DFT results

Crystal  Symmetry  Functional  Computed band-gap energy [eV]  experiment
Au4 Mn5 Rh4 Sn1  Pmmn  r²SCAN  0.00  -
anatase-type zirconium(IV) oxide  -  HSE06  5.55  ZrO2 (phase not stated): band gap 5.8 eV (indirect)
O8 Sr3 Ta2  C2/c  HSE06  5.62  -
V2O5·3H2O  C2  HSE06  3.68  -
Ag2 Al4 As1 P1 S4  Pmc21  HSE06  2.60  -
Au3 Ti6 Tl1  P-6m2  r2SCAN+rVV10  0.00  -
CsNaLa2Th5Sb8  P-3m1  r2SCAN+rVV10  0.00  -
Ca1 O7 Te2  P212121  HSE06  3.62  -